Formula; Symmetry; Case; Theory; Result
ZrIrCoAl; F-43m, No. 216; +1.2% biaxial strain in the (001) plane; HSE06 hybrid DFT; cell volume per atom 15.4 A^3/atom
Ca2Ag2Al; Immm, No. 71; -; SevenNet-0 (machine-learned potential); lowest optical phonon frequency at Γ (imaginary shown as negative) 68.68 cm⁻¹